r2SCAN with semicore states predicts that a Ga atom (bonded to 5 O at 1.86 to 2.00 Å) in amorphous InGaZnO4 (a-InGaZnO4) (sample 7, generated by quenching, no defect introduced) (remark: such values missed their lab check; a learned potential made the glass) has a quadrupole coupling C_Q of ⁷¹Ga of 15.9 MHz.